Simulation summary

Crystal	Symmetry	Case	Theory	Result
HgYTlS$_{3}$	Cmcm	-	r²SCAN+rVV10	NN Hg–S separation 2.37 Å; NN Y–S separation 2.74 Å; NN Tl–S separation 2.98 Å
AuFrPo$_{2}$	P4/mbm	-	r²SCAN shifted to the HSE06 gap with spin–orbit coupling	ordinary refractive index at 589 nm 2.90; n$_{c}$(589 nm) 2.88
Ga$_{2}$CuPt$_{4}$La	R$\bar{3}$m	-	r2SCAN	imaginary part of the interband dielectric function at 3 eV 12; imaginary part of the interband dielectric function at 5 eV 6.8
TaZrBa$_{2}$O$_{6}$	Fm$\bar{3}$m	-	r2SCAN	NN Ta–O separation 2.02 Å; NN Zr–O separation 2.13 Å; NN Ba–O separation 2.93 Å
AlAsS$_{4}$	I222	-	r²SCAN+rVV10	stiffness coefficient c$_{44}$ 10.1 GPa; stiffness coefficient c$_{55}$ 6.0 GPa; stiffness coefficient c$_{66}$ 0.9 GPa
YbFrSe$_{2}$	R$\bar{3}$m	-	r²SCAN+rVV10	magnetization M 0.00 Bohr magnetons per atom
CuPtBa$_{2}$	P2$_{1}$/m	-	r2SCAN	V/N 30.8 A^3/atom
In$_{2}$Y$_{5}$O$_{2}$	Imma	-	r2SCAN	modulus of rigidity 35.3 GPa; Young's modulus (Y) 91.4 GPa; Poisson's ratio σ 0.29; crystallographic density D$_{x}$ 5.50 g/cm^3; inverse volume compressibility 74.2 GPa; A$_{U}$ 0.31
MoB$_{3}$	R$\bar{3}$m	-	r2SCAN	4d-projected electron count per Mo site in the occupied bands 4.9; band center ε_4d − E$_{F}$ of occupied Mo states -4.31 eV; 2p-projected electron count per B site in the occupied bands 2.4; band center ε_2p − E$_{F}$ of occupied B states -5.15 eV
AlPoBr	P2$_{1}$/c	-	r²SCAN+rVV10	ΔE$_{f}$ -0.72 eV/atom
Rb$_{3}$CsP$_{2}$O$_{7}$	C2/m	-	r2SCAN	E above hull 13 meV/atom; cohesive energy E$_{c}$ 4.67 eV/atom; crystallographic density D$_{x}$ 3.93 g/cm^3
NbNaKBr$_{6}$	P$\bar{3}$1c	-	r²SCAN+rVV10	E above hull 52 meV/atom; cohesive energy E$_{c}$ 3.36 eV/atom; crystallographic density D$_{x}$ 3.54 g/cm^3
AlScMgS$_{4}$	Imma	-	HSE06	theoretical min. direct gap 2.09 eV; theoretical E$_{g}$ (with SOC) 2.06 eV
ScGd$_{3}$O	Pm$\bar{3}$m	-	r2SCAN	gadolinium 5d density of states at the Fermi energy per eV per gadolinium atom 0.91; gadolinium 4f density of states at the Fermi energy per eV per gadolinium atom 0.053; scandium 3d density of states at the Fermi energy per eV per scandium atom 1.33; oxygen 2p density of states at the Fermi energy per eV per oxygen atom 0.053
Au$_{2}$MgSr	Pnma	-	r2SCAN	N(E$_{F}$) including spin-orbit coupling 0.42 per eV per atom
ZnCa$_{2}$Sb	Amm2	-	r²SCAN+rVV10	stiffness coefficient c$_{11}$ 83.0 GPa; stiffness coefficient c$_{12}$ 25.1 GPa; stiffness coefficient c$_{13}$ 26.0 GPa; stiffness coefficient c$_{22}$ 78.5 GPa; stiffness coefficient c$_{23}$ 20.7 GPa; stiffness coefficient c$_{33}$ 90.3 GPa
ScMgAu2	P4/mmm	-	r2SCAN	theoretical band-gap energy 0.00 eV
Ba$_{3}$Sr$_{4}$B$_{3}$O$_{9}$F$_{5}$	P6$_{3}$mc	-	r2SCAN	ab-plane effective electron mass 2.2 m0; electron mass parallel to the c-axis 1.4 m0
Ga$_{3}$PdSc$_{3}$Ge$_{2}$	P$\bar{6}$2m	-	r2SCAN	imaginary part of the interband dielectric function at 0.5 eV 38; imaginary part of the interband dielectric function at 0.75 eV 17; imaginary part of the interband dielectric function at 1 eV 26; imaginary part of the interband dielectric function at 1.25 eV 23; imaginary part of the interband dielectric function at 1.5 eV 22; imaginary part of the interband dielectric function at 2 eV 25
Ta$_{2}$Se$_{3}$S$_{6}$	P$\bar{1}$	-	HSE06	theoretical band-gap energy 1.22 eV
Zn$_{6}$IrNiSr$_{2}$	R$\bar{3}$m	-	r2SCAN	abs. cross section per particle volume (small sphere in water, 400–700 nm) 18 μm²/μm³; abs. cross section per particle volume (small sphere in water, 700–1350 nm) 8.3 μm²/μm³
C$_{12}$H$_{14}$N$_{4}$O$_{3}$	P$\bar{1}$	-	r²SCAN+rVV10	hole effective mass at 8° from the c axis 10 m0; effective mass of holes at 14° to the a-axis 19 m0
ZnBa$_{2}$SbTe$_{5}$	Cmc2$_{1}$	Sb-121 Mossbauer data	r²SCAN+rVV10	antimony isomer shift referenced to InSb -4.80 mm/s; quadrupolar coupling constant at the Sb nucleus 1.91 mm/s; V$_{zz}$ at the Sb nucleus -4.37 ×10²¹ V/m²; asymmetry parameter η of the Sb EFG tensor 0.09
Nb$_{2}$Fe$_{4}$O$_{9}$	Cc	-	r²SCAN+U	m$_{e}$* (19° from c*) 2.3 m0; electron effective mass at 19° from the a axis 3.9 m0; effective electron mass in the b direction 8.7 m0